Computed values

Task: estimate the B3LYP-D4/C-PCM with no outer waters result for [Cu(C3H4N2)(OH)] in water (linear, singlet, ligand bound by 1 ring N, protonated at ring N; ligand, in any protonation state: pyrazole).
Answer: bond distance between the copper centre and the N donor in the ligand ring 1.887 Å and Cu–OOH distance 1.841 Å